Calculated properties

Crystal & Symmetry & System & Functional & Result \\
\hline
SrCa2Te3 & Immm & (001) surface plane, film 20.4 angstroms in thickness & HSE12+SOC & ionization potential 4.91 eV \\
Mn2AlZn & P4/mmm & - & r2SCAN meta-GGA & volume per atom 13.6 A^3/atom \\
BaSrAl4O8 & P-31m & neutral interstitial Sr, vs. pure elements, 42 atoms/cell & MACE-MPA-0 (machine-learned potential) & defect formation enthalpy ΔHf 2.34 eV \\
ScNi2Ag & P4/mmm & substitutional Lu impurity at the Sc site, 12.5% Lu-doped & r2SCAN meta-GGA & a-axis lattice constant 3.983 angstrom; cell parameter along the c axis 3.588 angstrom; doped-site bond distance d_avg, averaged over the 12 nearest neighbours 2.762 angstrom; lattice volume change on a per-atom basis 0.868 % \\